DFT results

| formula | space group | system | functional | remark | γ_surf [J/m^2] |
|---|---|---|---|---|---|
| Ta3WMo | C2/m | (001) surface, 11.1 Å film | BEEF-vdW | doubtful: it includes the strain energy of another functional's geometry | 3.46 |
| ZrCuSn | Pnma | (010) surface, 8.6 Å film | DFT-r2SCAN | - | 1.52 |
| RbLi₂AcBi₂(112̄0) surface | P3̄m1 | 4.9 Å film | DFT-r2SCAN | - | 0.50 |
| RuSnSe(001) surface | P2₁/c | 8.8 Å film | PET-OMAD-S (machine-learned potential) | - | 0.88 |
| TiMo₂(110) surface | I4/mmm | 6.6 Å film | DFT-r2SCAN | - | 2.70 |
| CoPdNi2 | P4/mmm | (110) surface, 9.1 Å film | DFT-r2SCAN | - | 2.08 |
| Pd₃Te(110) surface | I4̄ | 14.4 Å film | WC | doubtful: it includes the strain energy of another functional's geometry | 0.77 |
| CaMgLa₂(110) surface | P4/mmm | 8.5 Å film | HSE03+SOC | doubtful: it includes the strain energy of another functional's geometry | 0.70 |
| TeO3 | R-3c | (10-10) surface, 7.2 Å film | SevenNet-l3i5 (machine-learned potential) | - | 0.98 |
| Mg₈Au₃Bi₂(010) surface | Cmmm | 14.6 Å film | DFT-r2SCAN | - | 0.59 |
| AlCu(010) surface | P2₁/m | 6.0 Å film | DFT-HSE06 | doubtful: it includes the strain energy of another functional's geometry | 1.30 |
| Ca₄SnP(101) surface | P4/mmm | 4.1 Å film | DFT-PBEsol | - | 0.54 |
| Cd2OS | Cmc21 | (110) surface, 3.5 Å film | DFT-PBEsol | - | 0.36 |
| Ti₂Fe(110) surface | I4/mmm | 6.3 Å film | DFT (LDA) | doubtful: it includes the strain energy of another functional's geometry | 2.29 |
| BaCaCdAs₂(100) surface | Cmc2₁ | 6.6 Å film | HISS | doubtful: it includes the strain energy of another functional's geometry | 0.88 |
| ordered In₀.₄Ga₀.₆As₀.₂Sb₀.₈(010) surface | Imm2 | 6.6 Å film | DFT-r2SCAN | - | 0.56 |